Computed values

With PBEsol, we obtain for a neutral Si-on-Ge antisite defect (Si_Ge) in YIr6Ge3Si [No. 187] (33-atom host supercell, chemical potentials taken from the elemental phases) a formation energy of -0.9 eV.
Calculations on a neutral As-site vacancy (V_As) (site 2 of 3) in In3Ga4As7 [No. 146] (28-atom host supercell, chemical potentials taken from the elemental phases) with r2SCAN yield a formation energy of 3.9 eV.
Calculations on a neutral Sn-site vacancy (V_Sn) (next to 1 Ge, 2 Si and 1 Sn) in ordered Sn0.3125Ge0.25Si0.4375 [No. 6] (32-atom host supercell, chemical potentials taken from the elemental phases) with MS1 (remark: doubtful: it includes the strain energy of another functional's geometry) yield a formation energy of 1.0 eV.
With r2SCAN+SOC, we obtain for a neutral Cu-site vacancy (V_Cu) (site 4 of 5) in AuCu5Sn3Bi3 [No. 156] (36-atom host supercell, chemical potentials taken from the elemental phases) (remark: doubtful: it includes the strain energy of another functional's geometry) a formation energy of 0.4 eV.
With PBEsol, we obtain for a neutral Li-site vacancy (V_Li) (site 2 of 2) in LiO [No. 187] (48-site supercell, μ_O at the O-rich limit) a formation energy of 0.4 eV.
With rVV10, we obtain for a neutral Se-on-Mo antisite (next to 6 S) in Mo3SnS5Se3 [P3m1] (36-atom cell, from the pure elements) a formation energy of 4.5 eV.
Calculations on a neutral C-site vacancy (V_C) (site 3 of 7) in Hf4Zr4C7N [No. 8] (48-atom host supercell, chemical potentials taken from the elemental phases) with HSE06 (remark: doubtful: it includes the strain energy of another functional's geometry) yield a formation energy of 1.8 eV.
With HSE06, we obtain for a neutral Mo-site vacancy (V_Mo) in Zr2MoCu [No. 225] (32-atom host supercell, chemical potentials taken from the elemental phases) (remark: doubtful: it includes the strain energy of another functional's geometry) a formation energy of 0.8 eV.